First-principles data

crystal	system	theory	remark	result
hydroxylated w-ZnO(0001) with a bridging OH coverage of 5.6 nm⁻²	N atom (in H8NSi3; bonded to 3 Si, and to Zn of the surface) of reacted trisilylamine (split into H8NSi3 (on O and Zn) and H (on Zn)), coverage 0.92 per nm²	PBEsol ΔSCF on r2SCAN+rVV10 geometries	its lab check passed, but had no case like this; the slab has an unscreened polarization field; the slab's own field lowers the top's lines by roughly 0.2 eV against the substrate's; other products may be lower	core-level N 1s binding energy (from the vacuum level of the adsorbate-free surface, calibrated to one measured line) 401.35 eV
clean β-Si3N4(0001) surface	N atom (bonded to 2 C and Hf) of intact adsorbed Hf(NEtMe)4, coverage 0.67 per nm²	r2SCAN ΔSCF on r2SCAN+rVV10 geometries	its lab check passed, but had no case like this; the surface is metastable, as it has a lower form; partly dissociated, with a bond stretched by over 18%	core-level N 1s binding energy (from the vacuum level of the adsorbate-free surface, calibrated to one measured line) 403.27 eV; core-level N 1s binding-energy shift (relative to the substrate's own line) 0.63 eV; initial-state part of the N 1s shift (relative to the substrate's own line) 0.57 eV; final-state (screening) part of the N 1s shift (relative to the substrate's own line) 0.06 eV
bare Pd(111)	N atom (in C6H18N3Ti; bonded to 2 C and Ti, and to Pd of the surface; one of 2 alike) of the adsorbed product of the step Ti(NMe2)4 → Ti(NMe2)3* + NMe2*, coverage 0.95 per nm²	RPBE ΔSCF on r2SCAN+rVV10 geometries	its lab check passed, but had no case like this; the product may have lower forms	core-level N 1s binding energy (from the Fermi level, calibrated to one measured line) 398.09 eV
α-cristobalite SiO2(101) with 4.9 Q³ silanols/nm²	N atom (in C4H13MoN2O; bonded to 2 C and Mo; one of 2 alike) of the adsorbed product of the step O-Mo(NMe2)3* + H2O → O-Mo(NMe2)2(OH)* + HNMe2 (earlier: Mo(NMe2)4 binds at O-H and loses NMe2 as HNMe2), coverage 0.61 per nm²	r2SCAN ΔSCF on r2SCAN+rVV10 geometries	its lab check passed, but had no case like this; not fully relaxed in its magnetic state; the product may have lower forms	core-level N 1s binding energy (from the vacuum level of the adsorbate-free surface, calibrated to one measured line) 403.83 eV
hydroxylated monoclinic ZrO2(-111), with 4.5 bridging OH per nm²	N atom (in C4H13HfN2O; bonded to 2 C and Hf, and to Zr of the surface) of the adsorbed product of the step O-Hf(NMe2)3* + H2O → O-Hf(NMe2)2(OH)* + HNMe2 (earlier: Hf(NMe2)4 binds at O-H and loses NMe2 as HNMe2), coverage 0.75 per nm²	HSE06 ΔSCF on r2SCAN+rVV10 geometries	its lab check passed, but had no case like this; the product may have lower forms	core-level N 1s binding energy (from the vacuum level of the adsorbate-free surface, calibrated to one measured line) 402.75 eV
Ru(0001)-(2×2) with 0.25 ML of O in hcp sites	N atom (bonded to 2 H and C, and to Ru of the surface) of intact adsorbed (3-aminopropyl)triethoxysilane, coverage 0.57 per nm²	RPBE ΔSCF on r2SCAN+rVV10 geometries	its lab check passed, but had no case like this	core-level N 1s binding energy (from the Fermi level, calibrated to one measured line) 399.72 eV
4H-SiC substrate with its polar faces covered by nitrided SiO2	N atom (bonded to 3 Si at 1.80 to 1.81 Å; 3.2 Å from the defect's centre; 1.0 Å into the 4H-SiC from the interface at the C face (000-1) of 4H-SiC) at interstitial H (charge -1; 0.2 Å into the amorphous SiO2 from the interface at the C face (000-1) of 4H-SiC) in a stack	HSE06 ΔSCF	atoms' shifts narrowly missed their lab check; one small model of the interface; atoms move off their sites	core-level N 1s binding energy (from the valence band maximum of 4H-SiC, calibrated to one measured line) 395.83 eV
a-Al2O3 (7.2 OH/nm²)	N atom (in C16H41N4Ta; bonded to C and Ta) of reacted Ta(NtBu)(NEt2)3 (turned into C16H41N4Ta (with H2 from the slab, on O)), coverage 0.45 per nm²	r2SCAN ΔSCF on r2SCAN+rVV10 geometries	its lab check passed, but had no case like this; one small patch, and a learned potential made the glass; the surface is metastable, as it has a lower form; other products may be lower	core-level N 1s binding energy (from the vacuum level of the adsorbate-free surface, calibrated to one measured line) 401.55 eV
θ-TaN(0001), with a full layer of NH in the places of the next N	surface N atom (bonded to 3 Ta, and to Hf of the adsorbate; level with the adsorbate-free surface's top heavy atom) beside the adsorbed product of the step N-H* + Hf(NMe2)4 → N-Hf(NMe2)3* + HNMe2, coverage 1.12 per nm²	PBEsol ΔSCF on r2SCAN+rVV10 geometries	its lab check passed, but had no case like this; an idealized termination; the program warned about the relaxation's electronic state; the slab is probably too thin, so it may be 0.4 eV off; the product may have lower forms	core-level N 1s binding energy (from the Fermi level, calibrated to one measured line) 395.89 eV; core-level N 1s binding-energy shift (relative to the substrate's own line) -2.33 eV
clean TiN(100) surface	N atom (in C2H6N; bonded to 2 C, and to 2 Ti of the surface) of the adsorbed product of the step Hf(NMe2)3* → Hf(NMe2)2* + NMe2* (earlier: Hf(NMe2)4 dissociates at its bond to NMe2), coverage 0.86 per nm²	PBEsol ΔSCF on r2SCAN+rVV10 geometries	its lab check passed, but had no case like this; the program warned about the relaxation's electronic state; the product may have lower forms	core-level N 1s binding energy (from the Fermi level, calibrated to one measured line) 397.97 eV; core-level N 1s binding-energy shift (relative to the substrate's own line) 0.53 eV
GaN(10-10), with one NH2 on each top Ga and one H on each top N	surface N atom (bonded to H and Ga, and to Hf of the adsorbate; level with the adsorbate-free surface's top heavy atom) beside the adsorbed product of the step N-H* + Hf(NMe2)4 → N-Hf(NMe2)3* + HNMe2, coverage 1.01 per nm²	PBEsol ΔSCF on r2SCAN+rVV10 geometries	its lab check passed, but had no case like this; the product may have lower forms	core-level N 1s binding energy (from the vacuum level of the adsorbate-free surface, calibrated to one measured line) 400.49 eV; core-level N 1s binding-energy shift (relative to the substrate's own line) -0.75 eV
a-HfO2 (6.7 OH/nm²)	N atom (in C12H33HfN4; bonded to H, 2 C and Hf) of reacted Hf(NEtMe)4 (turned into C12H33HfN4 (with H from the slab, on O)), coverage 0.42 per nm²	HSE06 ΔSCF on r2SCAN+rVV10 geometries	its lab check passed, but had no case like this; one small patch, and a learned potential made the glass; other products may be lower	core-level N 1s binding energy (from the vacuum level of the adsorbate-free surface, calibrated to one measured line) 404.07 eV